{"formula": "bare Cu(100)", "case": "ordered monolayer of the carboxylic acid C12H22O2 (R-COOH → RCOO* + ½ H2, R = undec-10-enyl), 5.26 molecules per nm², 2 per cell", "xc": "rev-vdW-DF2", "remark": "not checked against measurements", "reaction energy per molecule (from the uncoated surface and the gas, negative if favourable) [eV]": -1.75, "reaction energy per area (from the uncoated surface and the gas, negative if favourable) [eV/nm²]": -9.2, "work function of the uncoated surface [eV]": 4.81}
{"formula": "clean AlN(10-10)", "case": "ordered monolayer of the carboxylic acid C8H8O2 (R-COOH → RCOO* + H*, R = benzyl, H* on a surface anion), areal density 2.59 nm⁻², 2-molecule supercell", "xc": "optB88-vdW on rev-vdW-DF2 geometries", "remark": "not checked against measurements", "reaction energy per molecule (from the uncoated surface and the gas, negative if favourable) [eV]": -5.28}
{"formula": "bare (111)-oriented aluminum surface", "case": "ordered monolayer of the phosphonic acid C11H25O4P (R-PO(OH)2 → RPO3H* + ½ H2, R = 11-hydroxyundecyl), areal density 4.84 nm⁻², 1-molecule supercell", "xc": "r2SCAN+rVV10 on rev-vdW-DF2 geometries", "remark": "not checked against measurements; a thicker slab binds a little more weakly", "reaction energy per molecule (from the uncoated surface and the gas, negative if favourable) [eV]": -3.41}
{"formula": "bare (111)-oriented gold surface", "case": "ordered monolayer of the carboxylic acid C7HF5O2 (R-COOH → RCOO* + ½ H2, R = pentafluorophenyl), areal density 3.92 nm⁻², 2-molecule supercell", "xc": "BEEF-vdW on rev-vdW-DF2 geometries", "remark": "not checked against measurements; without the herringbone reconstruction", "reaction energy per molecule (from the uncoated surface and the gas, negative if favourable) [eV]": 0.11, "work function of the uncoated surface [eV]": 5.39}
{"formula": "alpha-phase Al2O3 with a clean exposed (0001) plane", "case": "ordered monolayer of the phosphonic acid C7H9O3P (R-PO(OH)2 → RPO3H* + H*, R = benzyl, H* on a surface anion), areal density 2.56 nm⁻², 1-molecule supercell", "xc": "BEEF-vdW on rev-vdW-DF2 geometries", "remark": "not checked against measurements; protons moved, so the layer isn't quite the equation's product; includes a rearrangement of the surface", "reaction energy per molecule (from the uncoated surface and the gas, negative if favourable) [eV]": -4.30}
{"formula": "clean RuAl(110)", "case": "ordered monolayer of the alcohol C18H38O (R-OH → RO* + ½ H2, R = octadecyl), areal density 5.32 nm⁻², 2-molecule supercell", "xc": "BEEF-vdW on rev-vdW-DF2 geometries", "remark": "not checked against measurements; r2SCAN+rVV10's magnetism here may be an artefact", "reaction energy per molecule (from the uncoated surface and the gas, negative if favourable) [eV]": -1.70, "work function of the uncoated surface [eV]": 4.91}
{"formula": "bare (110)-oriented tantalum surface", "case": "ordered monolayer of the carboxylic acid C7H5F9O2 (R-COOH → RCOO* + ½ H2, R = 1H,1H,2H,2H-perfluorohexyl), areal density 3.26 nm⁻², 1-molecule supercell", "xc": "optB88-vdW on rev-vdW-DF2 geometries", "remark": "not checked against measurements; a carboxylate has bent over, and binds through its carbon too", "reaction energy per molecule (from the uncoated surface and the gas, negative if favourable) [eV]": -4.39}
{"formula": "bare (111)-oriented rhodium surface", "case": "ordered monolayer of the thiol C6H5F9S (R-SH → RS* + ½ H2, R = 1H,1H,2H,2H-perfluorohexyl), areal density 2.68 nm⁻², 1-molecule supercell", "xc": "optB88-vdW on rev-vdW-DF2 geometries", "remark": "not checked against measurements", "reaction energy per molecule (from the uncoated surface and the gas, negative if favourable) [eV]": -2.61}
{"formula": "bare WC(0001), ending in W", "case": "ordered monolayer of the amine C10H6F17N (R-NH2 → RNH2*, R = 1H,1H,2H,2H-perfluorodecyl), 2.73 molecules per nm², 1 per cell", "xc": "rev-vdW-DF2", "remark": "not checked against measurements", "reaction energy per molecule (from the uncoated surface and the gas, negative if favourable) [eV]": -1.89, "reaction energy per area (from the uncoated surface and the gas, negative if favourable) [eV/nm²]": -5.2, "work function of the uncoated surface [eV]": 5.11}
{"formula": "β-Si3N4(0001) with 6.0 OH and 6.0 NH per nm²", "case": "ordered monolayer of the aminosilane C15H36N2Si (O-H* + R-SiMe2(NMe2) → O-SiMe2R* + HNMe2, R = 11-aminoundecyl), 2 molecules per nm², 1 per cell", "xc": "BEEF-vdW on rev-vdW-DF2 geometries", "remark": "not checked against measurements; the uncoated surface has a lower, rebuilt form", "reaction energy per molecule (from the uncoated surface and the gas, negative if favourable) [eV]": -1.59}
{"formula": "4H-SiC(0001) with one OH on every top-layer Si atom", "case": "ordered monolayer of the silanetriol C2H8O3Si (O-H* + R-Si(OH)3 → O-Si(OH)2R* + H2O, R = ethyl), areal density 4.07 nm⁻², 1-molecule supercell", "xc": "rev-vdW-DF2", "remark": "not checked against measurements; on the hexagonally stacked one of this polytype's two terraces; the silanes aren't cross-linked", "reaction energy per molecule (from the uncoated surface and the gas, negative if favourable) [eV]": -0.49, "reaction energy per area (from the uncoated surface and the gas, negative if favourable) [eV/nm²]": -2.0}
{"formula": "bare (0001)-oriented titanium surface", "case": "ordered monolayer of the carboxylic acid C7H6O2 (R-COOH → RCOO* + ½ H2, R = phenyl), areal density 4.49 nm⁻², 2-molecule supercell", "xc": "r2SCAN+rVV10 on rev-vdW-DF2 geometries", "remark": "not checked against measurements; r2SCAN+rVV10's magnetism here may be an artefact; a carboxylate has bent over, and binds through its carbon too; without spin, though the layer may be magnetic", "reaction energy per molecule (from the uncoated surface and the gas, negative if favourable) [eV]": -5.69}
{"formula": "bare (110)-oriented niobium surface", "case": "ordered monolayer of the thiol C12H26S (R-SH → RS* + ½ H2, R = dodecyl), areal density 3.72 nm⁻², 2-molecule supercell", "xc": "BEEF-vdW on rev-vdW-DF2 geometries", "remark": "not checked against measurements", "reaction energy per molecule (from the uncoated surface and the gas, negative if favourable) [eV]": -3.28, "work function of the uncoated surface [eV]": 4.68}
{"formula": "clean TiN(100)", "case": "ordered monolayer of the carboxylic acid C12H25NO2 (R-COOH → RCOO* + ½ H2, R = 11-aminoundecyl), areal density 4.48 nm⁻², 2-molecule supercell", "xc": "BEEF-vdW on rev-vdW-DF2 geometries", "remark": "not checked against measurements", "reaction energy per molecule (from the uncoated surface and the gas, negative if favourable) [eV]": -2.89, "work function of the uncoated surface [eV]": 3.14}
{"formula": "bare Pt(111)", "case": "ordered monolayer of the thiol C11H24OS (R-SH → RS* + ½ H2, R = 11-hydroxyundecyl), 3.75 molecules per nm², 1 per cell", "xc": "BEEF-vdW on rev-vdW-DF2 geometries", "remark": "not checked against measurements", "reaction energy per molecule (from the uncoated surface and the gas, negative if favourable) [eV]": -1.93, "work function of the uncoated surface [eV]": 5.91}
{"formula": "bare (-111) surface of the monoclinic polymorph of HfO2", "case": "ordered monolayer of the carboxylic acid C7HF5O2 (R-COOH → RCOO* + H*, R = pentafluorophenyl, H* on a surface anion), areal density 3.44 nm⁻², 3-molecule supercell", "xc": "rev-vdW-DF2", "remark": "not checked against measurements", "reaction energy per molecule (from the uncoated surface and the gas, negative if favourable) [eV]": -2.79, "reaction energy per area (from the uncoated surface and the gas, negative if favourable) [eV/nm²]": -9.6}